Crystal & Symmetry & System & Theory & Result \\
\hline
TaNbV2Cr2 & Imm2 & 1 + 1 superlattice & OFR2 & density of states within about 0.4 eV of the Fermi level 0.582 states/eV per atom \\
AuCu3 & #139 & - & GGA-PBEsol & density of states within about 0.4 eV of the Fermi level 0.288 states/eV per atom \\
SrMg2Ge2 & #139 & - & vdW-DF-cx & density of states within about 0.4 eV of the Fermi level 0.332 states/eV per atom \\
MnCu4ZnAl2 & #123 & - & PBEsol+SOC & density of states within about 0.4 eV of the Fermi level 0.382 states/eV per atom; largest spin moment on one atom 3.120 μB; largest orbital moment on one atom, in size 0.008 μB \\
EuGe2-type BaSi2 & - & - & GGA-PBEsol & density of states within about 0.4 eV of the Fermi level 0.374 states/eV per atom \\
Fe2InS2 & #139 & - & r²SCAN & density of states within about 0.4 eV of the Fermi level 0.391 states/eV per atom \\
CoZnGe & #38 & - & SCAN & density of states within about 0.4 eV of the Fermi level 0.540 states/eV per atom \\
Ba2Sr2Pt2AuZn & P-6m2 & 2 + 2 superlattice & LDA & density of states within about 0.4 eV of the Fermi level 0.679 states/eV per atom \\